Calculated properties

## Ge3N4 [P31c]
DFT (PBEsol) results
remark: doubtful
direction-averaged hole mass mh (harmonic mean): 1.354 m0

## AsGaIn4P4 [Cm, no. 8], under biaxial strain of +2% in the (001) plane
DFT (PBE) results
direction-averaged hole mass mh (harmonic mean): 0.090 m0

## vacancy-ordered double perovskite Cl6Cs2Te
GLLB-SC results
direction-averaged hole mass mh (harmonic mean): 2.643 m0

## AlN [P63/mmc]
DFT (PBEsol) results
direction-averaged hole mass mh (harmonic mean): 0.680 m0